Computed values

Crystal  System  Functional  Remark  Result
a-Si3N4 with 4.3 NH2/nm² and 4.3 NH/nm²  reaction Ru(tmm)(CO)3 → Ru(tmm)(CO)2* + CO (Ru(tmm)(CO)3 = tricarbonyl(trimethylenemethane)ruthenium) at a full inhibitor layer of HCOOH (bound by HCOOH + NH2* → CHO2* + NH3; 4.3 per nm²), less one molecule per cell,, 1.16 nm² cell, gas at 10 Pa  transition-state theory on optB88-vdW//r2SCAN+rVV10  not checked against measurements; an unconfirmed saddle; its edge-sharing tetrahedra may be unusually reactive; one patch of a glass that a learned potential made; the separated products may be too high; the slab has a lower form; with estimated vibrations  common logarithm of the net per-site reaction rate in s⁻¹ at 150 °C, competition from other reactions ignored -10.1; common logarithm of the net per-site reaction rate in s⁻¹ at 250 °C, competition from other reactions ignored -8.2; common logarithm of the net per-site reaction rate in s⁻¹ at 350 °C, competition from other reactions ignored -6.9
amorphous Al2O3 with 7.2 OH per nm²  reaction Mo(cht)(CO)3 → Mo(cht)(CO)2* + CO (Mo(cht)(CO)3 = tricarbonyl(cycloheptatriene)molybdenum) at a full inhibitor layer of ethanol (bound by EtOH + OH* → C2H5O* + H2O; 5.4 per nm²), less one molecule per cell,, 1.11 nm² cell, gas at 10 Pa  transition-state theory on ωB97M-V//r2SCAN+rVV10  not checked against measurements; a spectator ligand has slipped on or left its metal; from a constrained structure, not a true saddle; one patch of a glass that a learned potential made; the separated products may be too high; the slab has a lower form; with estimated vibrations  common logarithm of the net per-site reaction rate in s⁻¹ at 150 °C, competition from other reactions ignored -26.3; common logarithm of the net per-site reaction rate in s⁻¹ at 250 °C, competition from other reactions ignored -21.7; common logarithm of the net per-site reaction rate in s⁻¹ at 350 °C, competition from other reactions ignored -18.5
amorphous SiO2 with 4.1 OH per 100 Å² of surface  reaction O-[C4H12NSi]* + Mo(NtBu)2(NMe2)2 → O-Mo(NtBu)2(NMe2)* + [C4H12NSi]NMe2 (Mo(NtBu)2(NMe2)2 = bis(tert-butylimido)bis(dimethylamido)molybdenum) at a full inhibitor layer of bis(dimethylamino)dimethylsilane (bound by SiMe2(NMe2)2 + H* → SiC4H12N* + C2H7N; 2.1 per nm²), less one molecule per cell,, 1.45 nm² cell, gas at 10 Pa  transition-state theory on r2SCAN+rVV10  not checked against measurements; one patch of a glass that a learned potential made; the reference layer relaxed to a lower form; the slab has a lower form; with estimated vibrations  common logarithm of the net per-site reaction rate in s⁻¹ at 150 °C, competition from other reactions ignored -17.7; common logarithm of the net per-site reaction rate in s⁻¹ at 250 °C, competition from other reactions ignored -15.8; common logarithm of the net per-site reaction rate in s⁻¹ at 350 °C, competition from other reactions ignored -14.6
amorphous HfO2 with 6.7 OH per 100 Å² of surface  reaction [C6H5S]* + HfCl4 → Cl* + [C6H5S]HfCl3 at a full inhibitor layer of benzenethiol (bound by PhSH + OH* → C6H5S* + H2O; 4.2 per nm²), less one molecule per cell,, 1.19 nm² cell, gas at 10 Pa  transition-state theory on r2SCAN+rVV10  not checked against measurements; from a constrained structure, not a true saddle; in the adsorbed product the ligand only bridges to the surface; one patch of a glass that a learned potential made; the products lie above the transition state; with estimated vibrations  common logarithm of the net per-site reaction rate in s⁻¹ at 150 °C, competition from other reactions ignored 3.6; common logarithm of the net per-site reaction rate in s⁻¹ at 250 °C, competition from other reactions ignored 3.6; common logarithm of the net per-site reaction rate in s⁻¹ at 350 °C, competition from other reactions ignored 3.0
bare molybdenum(110)  reaction MoO2Cl2 → MoO2Cl* + Cl* at a full inhibitor layer of trimethoxy(phenyl)silane (bound by SiPh(OMe)3 → SiC9H13O3* + ½ H2; 1.3 per nm²), 1.54 nm² cell, gas at 10 Pa  transition-state theory on rev-vdW-DF2//r2SCAN+rVV10  not checked against measurements; an unconfirmed saddle; the product can fall back, so it assumes a further step that takes 1 s; with estimated vibrations  common logarithm of the net per-site reaction rate in s⁻¹ at 250 °C, competition from other reactions ignored 3.6; common logarithm of the net per-site reaction rate in s⁻¹ at 400 °C, competition from other reactions ignored 2.9; common logarithm of the net per-site reaction rate in s⁻¹ at 550 °C, competition from other reactions ignored 2.4
amorphous Si2N2O with 1.7 NH2, 3.4 OH and 3.4 NH per nm²  reaction N-H* + Si2H6 → N-SiH2(SiH3)* + H2, 1.18 nm² cell, gas at 10 Pa  transition-state theory on optB88-vdW//r2SCAN+rVV10  r2SCAN+rVV10 missed its lab check on sticking probabilities; its edge-sharing tetrahedra may be unusually reactive; one patch of a glass that a learned potential made; the slab has a lower form; with estimated vibrations  common logarithm of the net per-site reaction rate in s⁻¹ at 150 °C, competition from other reactions ignored -12.5; common logarithm of the net per-site reaction rate in s⁻¹ at 250 °C, competition from other reactions ignored -10.2; common logarithm of the net per-site reaction rate in s⁻¹ at 350 °C, competition from other reactions ignored -8.6; common logarithm of the net per-site reaction rate in s⁻¹ at 450 °C, competition from other reactions ignored -7.5
bare ruthenium(0001)  reaction [C4H9N]H* + Hf(NMe2)4 → [C4H9N]Hf(NMe2)3* + HNMe2 (Hf(NMe2)4 = tetrakis(dimethylamido)hafnium) at a full inhibitor layer of butylamine (bound by BuNH2 → C4H10N* + ½ H2; 2.5 per nm²), 1.57 nm² cell, gas at 10 Pa  transition-state theory on optB88-vdW//r2SCAN+rVV10  not checked against measurements; an unconfirmed saddle; the separated products may be too high; with estimated vibrations  common logarithm of the net per-site reaction rate in s⁻¹ at 150 °C, competition from other reactions ignored -4.2; common logarithm of the net per-site reaction rate in s⁻¹ at 250 °C, competition from other reactions ignored -4.7; common logarithm of the net per-site reaction rate in s⁻¹ at 350 °C, competition from other reactions ignored -5.0
bare copper(111)  reaction Si2Cl6 → Si(SiCl3)Cl2* + Cl* at a full inhibitor layer of butanethiol (bound by BuSH → C4H9S* + ½ H2; 6.1 per nm²), less one molecule per cell,, 1.48 nm² cell, gas at 10 Pa  transition-state theory on optB88-vdW//r2SCAN+rVV10  not checked against measurements; a product has no bond to the surface, and might desorb; the product can fall back, so it assumes a further step that takes 1 s; with estimated vibrations  common logarithm of the net per-site reaction rate in s⁻¹ at 250 °C, competition from other reactions ignored -14.2; common logarithm of the net per-site reaction rate in s⁻¹ at 400 °C, competition from other reactions ignored -13.8; common logarithm of the net per-site reaction rate in s⁻¹ at 550 °C, competition from other reactions ignored -13.5
bare W(110)  reaction AlCl3 → AlCl2* + Cl*, 1.13 nm² cell, gas at 10 Pa  transition-state theory on rev-vdW-DF2//r2SCAN+rVV10  this method missed its lab check on sticking probabilities; an upper limit; no saddle was found  common logarithm of the net per-site reaction rate in s⁻¹ at 150 °C, competition from other reactions ignored 4.3; common logarithm of the net per-site reaction rate in s⁻¹ at 250 °C, competition from other reactions ignored 4.3; common logarithm of the net per-site reaction rate in s⁻¹ at 350 °C, competition from other reactions ignored 4.3; common logarithm of the net per-site reaction rate in s⁻¹ at 450 °C, competition from other reactions ignored 4.2
germanium (100) surface, 2×1 dimer reconstruction, with one hydrogen atom on each dimer atom  reaction Ge-H* + SiH2Cl2 → Ge-SiH2Cl* + HCl, 1.28 nm² cell, gas at 10 Pa  transition-state theory on HSE06-D3(BJ)//r2SCAN+rVV10  r2SCAN+rVV10 missed its lab check on sticking probabilities; with estimated vibrations  common logarithm of the net per-site reaction rate in s⁻¹ at 150 °C, competition from other reactions ignored -14.4; common logarithm of the net per-site reaction rate in s⁻¹ at 250 °C, competition from other reactions ignored -11.5; common logarithm of the net per-site reaction rate in s⁻¹ at 350 °C, competition from other reactions ignored -9.5; common logarithm of the net per-site reaction rate in s⁻¹ at 450 °C, competition from other reactions ignored -8.1